Calculated properties

TeAsCl (P6_3mc, No. 186), uniaxial strain ∥ [1-100]: +2.4%, transverse dimensions constant by rVV10 => E_strain 3.373 meV per atom, applied uniaxial stress (σ > 0 for tension) 1.602 GPa
ordered AlP0.25As0.5Sb0.25 (I-42m, No. 121), +3% [100] uniaxial strain by r2SCAN => E_strain 5.365 meV per atom, applied uniaxial stress (σ > 0 for tension) 2.491 GPa
Ca2Hf3O8 (C2/m, No. 12), shear strain of +2.25% between the [100] and [010] directions by r2SCAN => E_strain 0.757 meV per atom, tangential stress 0.765 GPa
SrPb2O2I2 (C2/m, No. 12), +3% isotropic strain within the (001) plane by r2SCAN+rVV10 => E_strain 9.829 meV per atom, mean in-plane stress σ∥ (positive = tensile) 1.817 GPa
KCd2InSe4 (I-42m, No. 121), (001) plane strained biaxially by +3%, remaining dimensions unchanged by MS0 (remark: doubtful: it relaxed to a cell whose proportions differ from the given one's by over 8%) => E_strain 14.33 meV per atom, mean in-plane stress σ∥ (positive = tensile) 2.437 GPa
ilmenite-type ZnTiO3, (0001) plane strained biaxially by +2.4%, remaining dimensions unchanged by r2SCAN => E_strain 18.37 meV per atom, mean in-plane stress σ∥ (positive = tensile) 11.30 GPa
LiLa2AuO2Se2 (P-4m2, No. 115), +0.8% isotropic strain within the (001) plane by vdW-DF-C09 => E_strain 1.067 meV per atom, mean in-plane stress σ∥ (positive = tensile) 1.105 GPa
ordered Ba0.5Ca0.5AgAs (P-3m1, No. 164), +1% isotropic strain within the (11-20) plane by PET-MAD-S 1.6 (machine-learned potential) => E_strain 1.456 meV per atom, mean in-plane stress σ∥ (positive = tensile) 0.942 GPa
L12 Au3Cu, +2% isotropic strain within the (110) plane by EAM (force field) => E_strain 7.155 meV per atom, mean in-plane stress σ∥ (positive = tensile) 3.596 GPa
Sn7C (Pm, No. 6), shear strain of +1.8% between the [001] and [010] directions by SevenNet-l3i5 (machine-learned potential) => E_strain 0.306 meV per atom, tangential stress 0.173 GPa
YSc2AlN4 (R-3m, No. 166), (10-10) plane strained biaxially by +1.6%, remaining dimensions unchanged by r2SCAN+D3(BJ)-ATM => E_strain 9.050 meV per atom, mean in-plane stress σ∥ (positive = tensile) 7.725 GPa
ScAgSe2 (R3m, No. 160), +3% [0001] uniaxial strain by LDA => E_strain 6.357 meV per atom, applied uniaxial stress (σ > 0 for tension) 3.107 GPa
L12 TiPd3 (Pm-3m), +0.75% biaxial strain in the (111) plane by SevenNet-l3i5 (machine-learned potential) => E_strain 1.378 meV per atom, mean in-plane stress σ∥ (positive = tensile) 1.902 GPa
Cu2ZnSiS2Te2 (C2), -0.75% biaxial strain in the (001) plane by vdW-DF-cx => E_strain 0.782 meV per atom, mean in-plane stress σ∥ (positive = tensile) -0.747 GPa
MgTaCo2 (P4/mmm), +1.6% biaxial strain in the (001) plane, other dimensions held by PET-OMat-S (machine-learned potential) => E_strain 7.023 meV per atom, mean in-plane stress σ∥ (positive = tensile) 4.722 GPa
27R-SiC (R3m, No. 160), +1.5% [1-100] uniaxial strain by MEAM (force field) => E_strain 2.618 meV per atom, applied uniaxial stress (σ > 0 for tension) 5.430 GPa